Simulation summary

HISS+SOC run on HfTiPd in P4/nmm, on the lattice of HfTiCu finished: average DOS within approximately ±0.2 eV of the Fermi level = 0.523 states/eV per atom
r2SCAN+rVV10 run on tetragonal Cr-Ni-Pd compound CrNi2Pd in P4/mmm finished: average DOS within approximately ±0.2 eV of the Fermi level = 1.085 states/eV per atom, average v_F = 2.333 10⁵ m/s, DOS spin polarization near E_F = 88.39 %, maximum spin magnetic moment on a single atom = 2.980 μ_B
HISS+SOC run on orthorhombic tungsten niobium silicide (WNbSi) in Pmmn finished: average DOS within approximately ±0.2 eV of the Fermi level = 0.342 states/eV per atom
GGA-PBEsol run on HfWGa in Imma finished: average DOS within approximately ±0.2 eV of the Fermi level = 0.640 states/eV per atom, isotropic shear modulus μ (Hill approximation) = 96.59 GPa, modulus of elasticity (Hill average) = 246.6 GPa, orientationally averaged unscreened plasma frequency = 4.214 eV, orientation-averaged ρλ product = 12.95 10⁻¹⁶ Ω m², Poisson's ratio ν_H in the Hill approximation = 0.276